DFT results

Calculations on the initial uptake of Mo(C6H6)2 after the inhibitor bis(dimethylamino)dimethylsilane (100 Pa; a layer with a one-molecule gap in each cell wherever it stays) on clean W(110) vs. a-Si3N4 bearing 4.3 NH2/nm² and 4.3 NH/nm² (p_precursor = 10 Pa) with transition-state theory on rev-vdW-DF2//r2SCAN+rVV10 (no better than guessing on published processes) (remark: this method missed its lab check on sticking probabilities; first steps on ideal surfaces, not a film's selectivity; one patch of a glass that a learned potential made; the limits are for a further step that takes 1 s or no time; the slab has a lower form; this approach missed its lab check on selectivity; uptake on Si3N4 may be too low; uptake on W(110) may be too high) yield a lower bound on the base-10 logarithm of the uptake rate on W(110) relative to Si3N4 at 150 °C of 18.0, a lower bound on the base-10 logarithm of the uptake rate on W(110) relative to Si3N4 at 250 °C of 15.6, a lower bound on the base-10 logarithm of the uptake rate on W(110) relative to Si3N4 at 350 °C of 13.9, an upper bound for the uptake rate on W(110) relative to that on Si3N4, as log10, at 150 °C of 21.6, an upper bound for the uptake rate on W(110) relative to that on Si3N4, as log10, at 250 °C of 18.3 and an upper bound for the uptake rate on W(110) relative to that on Si3N4, as log10, at 350 °C of 16.0.